First-principles data

Calculations on the reaction GeH4(g) → GeH3* + H* (dissociative adsorption) at the two atoms of one dimer (bare Ge and bare Ge) on clean Ge(001)-(2×1) surface, ε$_{xx}$ = ε$_{yy}$ = +1.5% (2.64 nm² supercell) with RPBE//r2SCAN+rVV10 (remark: r2SCAN+rVV10 missed its lab check on barriers) yield an activation energy with respect to the adsorbed reactant of 0.51 eV, an E$_{TS}$ relative to separated reactants of 0.69 eV, a backward reaction barrier of 1.66 eV and an overall kinetic barrier (largest cumulative energy climb between any state and a later one) of 0.69 eV.
Calculations on the reaction BuSH → SBu* + H* (by S-H scission; BuSH = butanethiol) on Pt(111) (clean surface) (surface cell area 1.07 nm²) with RPBE//r2SCAN+rVV10 (remark: r2SCAN+rVV10 missed its lab check on barriers; its electronic state is in doubt) yield an energy barrier with respect to the adsorbed state of 0.27 eV and an E$_{TS}$ relative to the separated reactants of -0.06 eV.
With rev-vdW-DF2//r2SCAN+rVV10, we obtain for the ligand transfer O* + COCl2 → O-COCl* + Cl*, which hands Cl to a top Al atom (originally bonded to 3 O) on α-Al$_2$O$_3$ (0001), clean surface (1.37 nm² supercell) (remark: not checked against measurements; the barrier may be largely the molecule's release from another site) a reaction barrier with respect to the adsorbed reactant of 0.63 eV, a transition state energy with respect to the separated reactants of -0.22 eV and a backward reaction barrier of 2.09 eV.
With ωB97M-V//r2SCAN+rVV10, we obtain for the reaction BCl3(g) + H* → BCl2* + HCl(g) (exchange with a surface group; the two bonds swap partners) at a surface Ge atom next to Ge on hydrogen-passivated silicon (001) surface with 2×1 periodicity (2.36 nm² supercell) (remark: not checked against measurements) an activation energy with respect to the adsorbed reactant of 1.65 eV, an E$_{TS}$ relative to separated reactants of 1.33 eV, a reverse activation energy from the adsorbed products of 1.03 eV and an overall reaction barrier, maximum energy rise from any state to a subsequent state, including product desorption of 1.65 eV.
With HSE06-D3(BJ)//r2SCAN+rVV10, we obtain for the reaction N-H* + hexyne → N-(hexyne·H)* (hexyne = 3-hexyne) on AlN(0001), with NH2 on three in four of the top Al atoms and NH3 on the rest (1.00 nm² cell) (remark: r2SCAN+rVV10 missed its lab check on barriers; a higher saddle may lie on the way; a lower path may exist; the polar slab has an unscreened field) an energy barrier with respect to the adsorbed state of 2.01 eV and an E$_{TS}$ relative to the separated reactants of 1.46 eV.
Calculations on the reaction RuCpEt(CO)2 → Ru(C5H5)Et(CO)* + CO (RuCpEt(CO)2 = dicarbonyl(cyclopentadienyl)(ethyl)ruthenium) on β-phase Si$_3$N$_4$(0001) covered by 6.0 OH and 6.0 NH per nm² (surface cell area 1.50 nm²) with HSE06-D3(BJ)//r2SCAN+rVV10 (remark: r2SCAN+rVV10 missed its lab check on barriers; the slab has a lower form) yield an energy barrier with respect to the adsorbed state of 2.17 eV and an E$_{TS}$ relative to the separated reactants of 1.45 eV.
With r2SCAN+rVV10, we obtain for the reaction Hf(MeCp)2Me(OMe) → Hf(MeCp)2(OMe)* + Me* (Hf(MeCp)2Me(OMe) = methoxo(methyl)bis(methylcyclopentadienyl)hafnium) on OH-terminated a-WO$_3$ (4.1 OH/nm²) as a model for tungsten native oxide (surface cell area 1.46 nm²) (remark: this method missed its lab check on barriers; a lower path may exist; one patch of a glass that a learned potential made) an energy barrier with respect to the adsorbed state of 1.34 eV and an E$_{TS}$ relative to the separated reactants of -0.07 eV.
Calculations on the reaction O-H* + HfCl4 → O-HfCl3* + HCl on dried amorphous SiO2, with strained, exposed Si and 1.4 free OH per nm² (1.45 nm² cell) with ωB97M-V//r2SCAN+rVV10 (remark: r2SCAN+rVV10 missed its lab check on barriers; a lower path may exist; one patch of a glass that a learned potential made; the slab has a lower form) yield an energy barrier with respect to the adsorbed state of 1.03 eV and an E$_{TS}$ relative to the separated reactants of -0.27 eV.
With HSE06-D3(BJ)//r2SCAN+rVV10, we obtain for the reaction pyrrole → NC4H4* + H* (by N-H scission) on amorphous HfO2 with 6.7 OH per nm² (1.19 nm² cell) (remark: r2SCAN+rVV10 missed its lab check on barriers; a higher saddle may lie on the way; an approximate top, which may be no true saddle; one patch of a glass that a learned potential made) an energy barrier with respect to the adsorbed state of 0.58 eV and an E$_{TS}$ relative to the separated reactants of -0.38 eV.
With rev-vdW-DF2//r2SCAN+rVV10, we obtain for the reaction Hhfac → hfac* + H* (by O-H scission; Hhfac = hexafluoroacetylacetone (enol)) on bare Ru(0001) (1.01 nm² cell) (remark: r2SCAN+rVV10 missed its lab check on barriers) an energy barrier with respect to the adsorbed state of 0.74 eV and an E$_{TS}$ relative to the separated reactants of -1.47 eV.
With rev-vdW-DF2//r2SCAN+rVV10, we obtain for the etch step (*Si)2(*SiH)Si(OH) + HCl(g) → (*Si)2SiCl(OH) + *SiH2 (HCl breaking the Si-Si dimer bond) on OH/H-terminated Si(100)-(2×1), one OH and one H per dimer, with the OH groups all on one side of the row (1.18 nm² supercell) (remark: r2SCAN+rVV10 missed its lab check on barriers) a reaction barrier with respect to the adsorbed reactant of 0.96 eV, a transition state energy with respect to the separated reactants of 0.45 eV and a backward reaction barrier of 1.31 eV.
Calculations on the reaction Ga(CH3)3(g) → Ga(CH3)2* + CH3* (dissociative adsorption) at the two atoms of one dimer (bare As and bare As) on clean GaAs(001)-β2(2×4) (dimer in the top layer, surface cell of 2.55 nm²) with r2SCAN+rVV10 (remark: this method missed its lab check on barriers; a barrierless path may exist) yield an activation energy with respect to the adsorbed reactant of 1.29 eV, an E$_{TS}$ relative to separated reactants of 0.68 eV, a backward reaction barrier of 1.95 eV and an overall kinetic barrier (largest cumulative energy climb between any state and a later one) of 1.29 eV.
Calculations on the reaction C4H10O3P* + H2 → BuPO3H2 + H* at a full inhibitor layer of butylphosphonic acid (bound by BuPO3H2 + OH* → PC4H10O3* + H2O; 4.7 per nm²) on a-Ta$_2$O$_5$ with a surface OH coverage of 4.7 per nm² (surface cell area 1.27 nm²) with rev-vdW-DF2//r2SCAN+rVV10 (remark: r2SCAN+rVV10 missed its lab check on layers' densities and losses; one patch of a glass that a learned potential made; the reference surface relaxed to a lower form; the slab has a lower form) yield an energy barrier with respect to the adsorbed state of 0.81 eV, an E$_{TS}$ relative to the separated reactants of 0.67 eV, a reaction energy before product desorption, relative to the separated reactants of 0.62 eV, a net reaction energy with reactants and products at infinite separation of 2.42 eV and a desorption energy E$_{des}$ of the gas-phase product of 1.79 eV.
Calculations on the etch step (*C)3SiF + HF(g) → (*C)2SiF2 + *CH (HF breaking the Si-C back bond) on F-terminated 4H-SiC(0001) (one F per surface Si atom) (cell area 0.98 nm²) with HSE06-D3(BJ)//r2SCAN+rVV10 (remark: r2SCAN+rVV10 missed its lab check on barriers; on the hexagonally stacked one of this polytype's two terraces) yield a reaction barrier measured from the adsorbed initial state of 2.76 eV, a TS energy relative to isolated reactants of 2.67 eV and a ΔE‡_rev of 1.29 eV.
With r2SCAN+rVV10, we obtain for the reaction MoOF5* + H2 → MoHOF4* + HF on amorphous TiO2 with 4.1 OH per nm², carrying the product of O-H* + MoF6 → O-MoF5* + HF (with that O pulled off the surface in the product's settled form) (1.46 nm² cell) (remark: not checked against measurements; one patch of a glass that a learned potential made; the adsorbed and transition states count from slightly different forms of the surface; the precursor's own reaction is doubtful; the reference surface relaxed to a lower form; the surface rearranged as it relaxed) an energy barrier with respect to the adsorbed state of 1.51 eV.
With optB88-vdW//r2SCAN+rVV10, we obtain for the reaction C6H13S* → C6H12 + SH* at a full inhibitor layer of hexanethiol (bound by HexSH → C6H13S* + ½ H2; 6.1 per nm²) on W(110) (clean surface) (surface cell area 1.48 nm²) (remark: r2SCAN+rVV10 missed its lab check on layers' densities and losses; the reference surface relaxed to a lower form; the saddle may be that of another motion) an activation barrier of 1.78 eV.
Calculations on the reaction Cl* + SiMe3* → SiMe3Cl (ligand's removal by a reducing agent's fragment; following SiMe3Cl → SiMe3* + Cl*; the grafted Si is bonded to three Mo of the surface) on clean (110) surface of Mo (1.12 nm² supercell) with r2SCAN+rVV10 (remark: not checked against measurements) yield an activation energy of 2.38 eV, a reverse activation energy from the adsorbed products of 0.52 eV and an overall reaction barrier, maximum energy rise from any state to a subsequent state, including product desorption of 2.65 eV.
With optB88-vdW//r2SCAN+rVV10, we obtain for the reaction [C6H5S]* + Ru(tmm)(CO)3 → [C6H5S]Ru(tmm)(CO)2* + CO (Ru(tmm)(CO)3 = tricarbonyl(trimethylenemethane)ruthenium) at a full inhibitor layer of benzenethiol (bound by PhSH → C6H5S* + ½ H2; 2.8 per nm²), less one molecule per cell, on clean (100) surface of TiN (surface cell area 1.78 nm²) (remark: not checked against measurements; an unconfirmed saddle; its electronic state is in doubt) an energy barrier with respect to the adsorbed state of 1.57 eV.
Calculations on the reaction Si-CH3 + H2 → Si-H + CH4 of one molecule with one Si-CH3 bond in organosilicate glass (SiCOH) with one methyl group to each Si (modelled as Si22C22O33H66) (at the bond with the lowest transition state found) with PBE0-D3(BJ) on r2SCAN+rVV10 geometries (remark: barely checked against measurements; the glass is a bond-switching model; probably about 0.2 eV too low, to judge by coupled cluster on molecules) yield an activation energy E$_a$ from the lowest-energy pre-reaction state at the bond of 2.90 eV.